[HSE] AuLaBaO4 (I4mm, no. 107) (remark: doubtful): calculated minimum direct energy gap = 1.029 eV